Ga4AsN3 (P-43m), lead-for-gallium substitution (Pb_Ga), site fraction 1/16 | mBJ | calculated gap between filled and empty levels 0.000 eV
L21 Ni2MnSn(110) surface, 6.3-Å-thick slab | GGA-PBEsol | net magnetic moment 1.11 μB/atom
HfZrSe2Te2 (P2/m), two-dimensional crystal, number of layers: 1 | LDA+SOC | density of states within about 0.2 eV of the Fermi level 0.157 states/eV per atom
Ga2AsN (P-4m2) | optB88-vdW | volume 17.5 Å³/atom